DFT results

RPBE//rev-vdW-DF2 gives NH2NH adsorbed on Ru(0001) precovered with 1.3 hfac per nm² (1.59 nm² cell, hfac: hexafluoroacetylacetonate) (remark: the same calculation in rev-vdW-DF2 missed its lab check on clean surfaces) an E_f (vs. NH₃(g), H₂(g)) of 0.76 eV.
optB88-vdW//rev-vdW-DF2 gives SiIN(CH3)2 adsorbed on Si-terminated Mo5Si3(110) (remark: the same calculation in rev-vdW-DF2 missed its lab check) a formation energy referenced to gas-phase CH₄, NH₃, SiH₄, HI and H₂ of -0.72 eV.
r²SCAN gives Nb_Hf point defect close to the interface of amorphous HfO₂ on amorphous SiO₂ (0.2 Å into the amorphous HfO2 from interface 2, at a site bonded to 7 O, Fermi level at the VBM of amorphous HfO2, against bcc Nb and hcp Hf) (remark: one site in one model; not checked against measurements) a formation energy, charge state +1 of 0.84 eV and a formation energy, charge state 0 of 3.32 eV.
HISS gives an O vacancy near the interface of amorphous SiO2 on β-Ga2O3(010) (0.8 Å into the β-Ga2O3 from interface 1, at a site bonded to 2 Ga + 1 Si, Fermi level at the VBM of β-Ga2O3, against O2 molecules) (remark: one site in one model; not checked against measurements) a formation energy, charge state +1 of 2.17 eV and a formation energy, charge state 0 of 5.60 eV.
HISS predicts that In_Al point defect close to the interface of amorphous Al₂O₃ on amorphous In₃GaZn₂O₈ (1.0 Å into the amorphous Al2O3 from interface 2, at a site bonded to 5 O, Fermi level at the VBM of amorphous In3GaZn2O8, against tetragonal In and fcc Al) (remark: one site in one model; a hybrid's energy for a metal is a doubtful reference; not checked against measurements) has a formation energy, charge state 0 of 3.31 eV.
r²SCAN gives interstitial hydrogen in amorphous indium antimony oxide (In:Sb = 5:1) (average over sites, Fermi energy at the conduction band bottom, with respect to ½H₂) (remark: a learned potential made the glass; not checked against measurements; some of its traps are shallow in r2SCAN, and may ionise in a larger cell) a formation energy of the defect in the -1 charge state of 0.64 eV.
r²SCAN gives interstitial O near the interface of amorphous Hf0.5Zr0.5O2 on amorphous SiO2 (5.8 Å into the amorphous Hf0.5Zr0.5O2 from interface 2, bonded to 2 O at charge +2, bonded to 1 Hf + 2 Zr at charge -2, Fermi level at the VBM of amorphous Hf0.5Zr0.5O2, against O2 molecules) (remark: one site in one model; the defect moves or rebonds away from this site; not converged with the cell's size; its depth differs with its charge; not checked against measurements) a formation energy, charge state -2 of 2.83 eV.
RPBE//rev-vdW-DF2 predicts that Al(C2H5)I adsorbed on Al/Cu-terminated θ-CuAl2(101) (remark: the same calculation in rev-vdW-DF2 missed its lab check) has a reaction energy to form it from solid aluminum and gaseous CH₄, HI and H₂ of 0.16 eV.